Calculated properties

Compound  Symmetry  System  Theory  Remark  Debye temperature from elastic constants [K]
CrCu3  #221  -  DFT-PBEsol  not the ground state  368.6
Cu2PbS2Se  #9  in the unit cell of Cu2GeSeS2  DFT-PBEsol  -  164.9
CoIn  #221  -  vdW-DF-cx  -  316.9
HfSi3Ti2  #2  -  PET-OMat-S (machine-learned potential)  -  490.2
CuO2Sr  #123  in the unit cell of SrAgO2  DFT-PBEsol  -  382.0
Y4SnAsS2  P2/m  -  DFT-HSE06  -  347.8
BrLaO2Sn  #107  -  DFT-r2SCAN  -  244.6
CdCu2I4  #121  -  GFN1-xTB (tight binding)  -  147.6
AlMo  C2/m  -  DFT-PBEsol  -  451.1
Au3Cu3Pt2  #6  Pm chemical order, 43% hetero-pairs  SevenNet-0 (machine-learned potential)  -  173.3
AlInPSb  #156  -  DFT-r2SCAN  -  296.0
Au3Cu  #59  -  DFT-PBEsol  -  162.6